Calculated properties

* WRu$_2$Ga (P4/mmm, No. 123): DFT-PBEsol stiffness matrix element C13 242.7 GPa, stiffness matrix element C33 344.3 GPa, stiffness matrix element C44 157.1 GPa, Poisson's ratio ν$_H$ in the Hill approximation 0.318, polycrystalline longitudinal sound velocity 5.630 km/s, transverse elastic wave velocity in the polycrystal 2.908 km/s
* MnCuIn$_2$ (P4/mmm, No. 123): DFT-HSE06 (remark: doubtful: it relaxed to a cell whose proportions differ from the given one's by over 8%) stiffness matrix element C13 44.87 GPa, stiffness matrix element C33 74.30 GPa, stiffness matrix element C44 4.52 GPa, largest local magnetic moment (spin contribution) 4.395 μB, mixing energy relative to MnIn and CuIn in the P4/mmm structure 3.827 meV/atom, Poisson's ratio ν$_H$ in the Hill approximation 0.401